Calculated properties

formula; space group; case; method; remark; result
diamond cubic Si; Fd-3m; Bi on Si's site, charge 0, spin 1/2, about Td symmetry, nucleus: Si with 4 Si at 2.36 Å, 4.48 Å from the atom with the most spin, mean of 6 alike; DD-PBE0 on HSE06 geometries; the cell is far too small for this state; net spin on the atom (in its Voronoi cell) 0.003 electrons
monoclinic Ga₂O₃; -; N–Ga complex (N_O–Gaᵢ), charge +1, spin 1/2, on the O site with 3 Ga at a mean 1.87 Å, about Cs symmetry, nucleus: N with 4 Ga at 1.87 to 1.98 Å, part of the defect, 1.96 Å from the atom with the most spin; HSE06; this charge is never the stable one; "principal ¹⁴N hyperfine value (smallest in size) -0.46 MHz; principal ¹⁴N hyperfine value (middle in size) -0.78 MHz; principal ¹⁴N hyperfine value (largest in size) -0.78 MHz; core-polarization part of the isotropic ¹⁴N hyperfine coupling 0.12 MHz"
amorphous Ga-Zn oxide (Ga:Zn = 1:1); -; "Zn atom (bonded to 4 O; 3.78 Å from the defect) at an O vacancy (charge +2; the missing O was bonded to 2 Ga and 1 Zn; nearest metals Ga at 3.0 Å, Zn at 3.0 Å, Ga at 3.0 Å, Ga at 3.0 Å and Ga at 3.7 Å)"; HSE06 on r2SCAN geometries; "such values missed their lab check; a learned potential made the glass; includes a lasting rearrangement of the glass"; quadrupole coupling C_Q of ⁶⁷Zn 13.9 MHz
OsAl; Pm-3m, No. 221; vacancy-mediated migration of Sn, replacing aluminum, with an aluminum-site vacancy as its partner; optB86b-vdW on r2SCAN geometries; "the same calculation in r2SCAN missed its lab check; an upper bound"; activation energy of diffusion at a fixed vacancy concentration 3.33 eV
single F-for-O substitution in an amorphous oxide with cation composition In:Ga:Zn = 1:1:2; -; O site originally coordinated by three Zn (1.93, 2.01, 2.11 Å) and one In (2.08 Å); DD-PBE0; "a learned potential made the glass; not checked against measurements; one site in one model; one of its charges may have a lower form; includes a lasting rearrangement of the glass"; transition level below conduction band (+1/-1) 0.06 eV
hydroxyl-covered monoclinic HfO₂(-111) with OH densities of 2.3 nm⁻² (terminal) and 2.3 nm⁻² (bridging); -; "Hf atom (in C8H18HfO2; bonded to 2 O, and to 3 O of the surface) of the adsorbed product of the step O-H* + O-Hf(OtBu)3* → (O)2Hf(OtBu)2* + tBuOH (earlier: Hf(OtBu)4 binds at O-H and loses OtBu as tBuOH), θ = 0.76 nm⁻²"; r2SCAN ΔSCF on r2SCAN+rVV10 geometries; "not checked against measurements; the product may have lower forms; less sure for a transition metal in a compound"; "core-level Hf 4f7/2 binding-energy shift (relative to Hf bonded to 4 O in gaseous Hf(OtBu)4) -0.08 eV; initial-state part of the Hf 4f7/2 shift (relative to Hf bonded to 4 O in gaseous Hf(OtBu)4) 0.96 eV; final-state (screening) part of the Hf 4f7/2 shift (relative to Hf bonded to 4 O in gaseous Hf(OtBu)4) -1.04 eV"
gaseous SnMe2I; -; name: iododimethyltin; G0W0@ωB97X-D3(BJ)//ωB97X-D3(BJ); not checked against measurements; "binding energy of occupied level 1 (counted from the highest, with levels of like energy grouped) 7.9 eV; binding energy of occupied level 2 (counted from the highest, with levels of like energy grouped) 9.4 eV; binding energy of occupied level 3 (counted from the highest, with levels of like energy grouped) 9.6 eV; binding energy of occupied level 4 (counted from the highest, with levels of like energy grouped) 9.8 eV; binding energy of occupied level 5 (counted from the highest, with levels of like energy grouped) 10.4 eV; binding energy of occupied level 6 (counted from the highest, with levels of like energy grouped) 10.6 eV"
rhodium at the Σ7 (321)[-111] symmetric tilt grain boundary in body-centered cubic molybdenum; -; 0.93 nm² per solute atom; PBEsol; only its sign in r2SCAN was checked against measurements; Rice-Wang change in the work of separation per solute atom (negative if embrittling) (solute at its most stable site on either fracture surface) -0.07 eV
CaF₂; Fm-3m, No. 225; Ar interstitial (Arᵢ), in the lowest-lying minimum on its diffusion path; HSE06; not checked against measurements; isotropic principal value of the elastic dipole (positive if it expands the crystal) (charge 0) 11.7 eV
amorphous Ga-Zn-O with Ga:Zn = 2:1; -; "O atom (bonded to 2 Ga; to 3 Ga without the defect; 2.61 Å from the defect) at interstitial H (charge +1; as a hydroxyl; nearest metals Ga at 2.4 Å, Ga at 2.4 Å, Ga at 2.6 Å, Ga at 2.9 Å and Ga at 2.9 Å)"; r2SCAN; "such values missed their lab check; a learned potential made the glass; includes a lasting rearrangement of the glass"; "quadrupole coupling C_Q of ¹⁷O -6.92 MHz; field-gradient asymmetry η 0.43"
adsorbed tin cluster of 5 atoms on clean RuO₂(110); -; most favorable adsorption geometry found, cluster unreacted with the surface; PBEsol; "the same calculation in r2SCAN+rVV10 missed its lab check; the program warned about an electronic state; the slab's magnetism may be an artefact"; binding energy per atom against free atoms (positive if bound) 4.05 eV
GaAlSb₂; P-4m2, No. 115; substitutional Ni on the Ga site (Ni_Ga), atomically ordered alloy, each species in equilibrium with its pure elemental phase; r2SCAN+rVV10 with HSE06 band edges; not checked against measurements; "formation energy with Fermi level in mid gap 1.51 eV; most stable charge with Fermi level in mid gap -1 e"
In-Ga-Zn oxide (amorphous, 2:1:3 metal atomic ratio); -; "O atom (neighbours Ga at 1.92 Å (which has 5 O), Zn at 1.98 Å (5 O), Zn at 1.98 Å (4 O), Ga at 2.14 Å (4 O); 2.7 Å from the defect) at an O vacancy (charge 0; the missing O was bonded to 1 In, 1 Ga and 2 Zn; nearest metals Ga at 1.7 Å, In at 1.9 Å, Zn at 2.0 Å, Zn at 2.6 Å and Ga at 2.8 Å), spectral broadening 1 eV, measured ZnO peak used as the energy calibration standard"; r2SCAN with half a core hole; "such values missed their lab check; a learned potential made the glass; it may ionize in a larger cell"; "onset of the O K-edge absorption (where the cross-section reaches 0.25 Mb) 531.68 eV; centroid of the O K-edge absorption (over 528 to 548 eV) 539.24 eV; peak energy of the O K-edge absorption (1st of 3 peaks) 533.2 eV; peak energy of the O K-edge absorption (2nd of 3 peaks) 540.1 eV; peak energy of the O K-edge absorption (3rd of 3 peaks) 542.3 eV"
amorphous SiO₂ with 4.1 OH/nm²; -; band of the symmetric N-C stretch of CH3 bonded to N (one mode per cell) at the reacting site before the step O-H* + (O)2Hf(C5H5)(NMe2)* → (O)3Hf(C5H5)* + HNMe2 (earlier: HfCp(NMe2)3 binds at O-H and loses NMe2 as HNMe2, then the grafted group loses NMe2 as HNMe2 to another O-H), cell covering 1.5 square nanometres; PBEsol; "not checked against measurements; one small patch, and a learned potential made the glass; rough, from few k-points"; infrared intensity (per cell, summed over both in-plane directions) 230 km/mol
α-Al₂O₃; -; Ga–H complex (Ga_Al–Hᵢ), charge 0, spin 1/2, about C3 symmetry, nucleus: Al with 6 O at 1.85 to 1.99 Å, 2.79 Å from the atom with the most spin, mean of 6 alike; HSE06; this charge is never the stable one; "quadrupole coupling eQVzz/h of ²⁷Al 1.90 MHz; field-gradient asymmetry η 0.67; net spin on the atom (in its Voronoi cell) -0.001 electrons"
(0001) face of β-Si₃N₄ bearing 6.0 NH₂ and 6.0 NH per 100 Å²; -; reaction N-H* + TiCp(NMe2)3 → N-Ti(C5H5)(NMe2)2* + HNMe2 (first ligand exchange), calculated in a cell of 1.50 square nanometers; rev-vdW-DF2//r2SCAN+rVV10; not checked against measurements; "adsorption energy before reaction (negative if bound) -0.70 eV; reaction energy (from the separated reactants to the separated products) 0.18 eV; reaction energy (from the separated reactants to the separated products, at the best site found) -0.19 eV; reaction energy (from the separated reactants to the adsorbed products, before desorption) 0.79 eV"
m-ZrO₂; -; substitutional Au on the Zr site (Au_Zr), charge +2, spin 1/2, about C1 symmetry, nucleus: O with 1 Au at 2.07 Å and 3 Zr at 2.25 to 2.61 Å, 2.56 Å from the atom with the most spin; HSE06; -; net p spin on the atom (in its PAW sphere) 0.051 electrons
surface reaction NiCl₂(a) → NiCl(a) + Cl(a) on the Si termination of NiSi₂(111) in the presence of 15.6 preadsorbed Si atoms per nm²; -; 1.15 nm² of surface per periodic cell; optB88-vdW//rev-vdW-DF2; "this method puts whole depositions too far uphill; an adsorbed state may be short-lived; it may split as it lands"; reaction energy (each species adsorbed separately) -0.40 eV
the gas-phase dissociative ionization e⁻ + LaCl2(OtBu) → LaCl(OtBu)⁺ + Cl + 2 e⁻; -; -; B2GP-PLYP-D3(BJ)//ωB97X-D3(BJ); not checked against measurements; thermochemical threshold energy at 0 K 10.45 eV
reaction Al(EtCp)I* → Al(EtCp)* + I* on Al-terminated Ni2Al3(10-11); -; -; r2SCAN+rVV10//rev-vdW-DF2; this method puts whole depositions too far uphill; reaction energy (each species adsorbed separately) -0.31 eV
c-In₂O₃; -; Mg–Sn complex (Mg_In–Sn_In), charge +1, spin 1/2, on the In site with 6 O at a mean 2.18 Å and the In site with 6 O at a mean 2.19 Å, about C1 symmetry, nucleus: Mg with 6 O at 2.09 to 2.24 Å, part of the defect, 2.09 Å from the atom with the most spin; HSE06; the isotropic part lacks core polarization; "isotropic ²⁵Mg hyperfine coupling a 3.95 MHz; axial ²⁵Mg hyperfine coupling b (A∥ = a + 2b) -0.24 MHz"
amorphous In-Ga-Zn oxide (In:Ga:Zn = 1:4:1); -; "H atom (of a hydroxyl; nearest O at 1.062 and 1.41 Å; its O has Ga at 1.85 Å (which has 4 O), Ga at 1.87 Å (5 O)) at interstitial H (charge -1; as a hydroxyl; nearest metals Ga at 2.3 Å, Ga at 2.5 Å, Ga at 2.5 Å, Ga at 2.9 Å and In at 3.3 Å)"; HSE06 on r2SCAN geometries; "such values missed their lab check, which had only other elements; a learned potential made the glass; metals trap two of the electrons, and in HSE06 such forms are almost never as stable as charge +1; includes a lasting rearrangement of the glass"; "quadrupole coupling C_Q of ²H 0.087 MHz; field-gradient asymmetry η 0.27"
step SiH₃N(CH₃)₂* → N(CH₃)₂* + SiH₃* on the (100) surface of CoSi, Co/Si-terminated, precovered with 0.6 iPr-dad per nm²; -; 1.56 nm² cell, iPr-dad: 1,4-diisopropyl-1,4-diazabutadiene; rev-vdW-DF2; "this method missed its lab check on clean surfaces' barriers; only an estimate, as no saddle converged"; energy of the transition state relative to the gas-phase reactant -0.87 eV
cubic InP; F-43m, No. 216; H interstitial (Hᵢ), 0 charge state, S = 1/2, near-C3v symmetry; HSE06; this charge is never the stable one; "net spin on all the H atoms 0.12 electrons; net spin on all the In atoms 0.50 electrons; net spin on all the P atoms 0.38 electrons"